r²SCAN+rVV10//rev-vdW-DF2 run on the reaction SiBr4* → SiBr3* + Br* on Si-terminated HfSi(210) (axes b < c < a) (remark: not checked against measurements) finished: reaction energy at infinite separation of the adsorbed species = -2.43 eV
optB88-vdW//rev-vdW-DF2 run on elementary step Al(CH3)Cl* + * → AlCl* + CH3* on Cu(111) (remark: this method puts whole depositions too far uphill) finished: reaction energy at infinite separation of the adsorbed species = 0.59 eV
rev-vdW-DF2//r²SCAN+rVV10 run on (10-10)-oriented AlN functionalized with a single NH2 at every surface Al site and a single H at every surface N site, reaction N-AlMe2* + NH2 → N-AlMe(CH2)* + NH3 (hydrogen abstraction by a radical; following N-H* + AlMe3 → N-AlMe2* + CH4; the grafted Al is bonded to one N and one NH2 of the surface), A_cell = 0.93 nm² (remark: not checked against measurements) finished: ΔE from infinitely separated reactants to infinitely separated products = -0.55 eV, net energy change for adsorption plus surface reaction, starting from separated reactants and excluding product desorption = -0.74 eV, desorption energy of the gas-phase product = 0.19 eV
r²SCAN+rVV10//rev-vdW-DF2 run on SiHF3* → SiHF2* + F* on the Si-terminated (10-11) surface of hexagonal MoSi2 (remark: not checked against measurements; the surface itself rearranges; a pose with a barely broken bond is lower) finished: reaction energy at infinite separation of the adsorbed species = -0.24 eV
rev-vdW-DF2 run on reaction EtCpH* → (EtCp)* + H* on Si-terminated IrSi(011) (axes b < a < c), EtCpH: 1-ethylcyclopentadiene (remark: not checked against measurements) finished: reaction energy at infinite separation of the adsorbed species = 0.31 eV
RPBE//rev-vdW-DF2 run on the reaction BH2F* → BHF* + H* on Rh(211) (remark: not checked against measurements) finished: reaction energy at infinite separation of the adsorbed species = 0.48 eV
optB88-vdW//rev-vdW-DF2 run on reaction of Al(CH3CH(CH2)CH3)3Cl* with TaCl4* to form Al(CH3CH(CH2)CH3)2Cl* and Ta(CH3CH(CH2)CH3)Cl4* on aluminum-terminated Al3Ta(110) (remark: this method puts whole depositions too far uphill; the program warned about an electronic state; a pose with a barely broken bond is lower) finished: reaction energy at infinite separation of the adsorbed species = 0.66 eV
PBE0-D3(BJ) on r²SCAN+rVV10 geometries run on densified amorphous SiO2, reaction Si-O + HF → Si-F + H-O of one molecule with one Si-O bond, at one 1.65 Å bond picked for a low transition state, with the attacked Si bonded to 4 O, and the leaving O to 2 Si at an angle of 123° to the bond (remark: the same calculation in r2SCAN+rVV10 missed its lab check on reaction energies; the glass is a bond-switching model) finished: ΔE_rxn (vs. free molecule + empty glass, negative = favourable) = -1.13 eV